First-principles data

Q: What does DFT-r2SCAN give for AgFeZn6 [P4/mmm]?
A: The net magnetization is 0.00 μ_B/atom.

Q: What does DFT-r2SCAN give for CoHfSn [P-62m]?
A: The net magnetization is 0.00 μ_B/atom.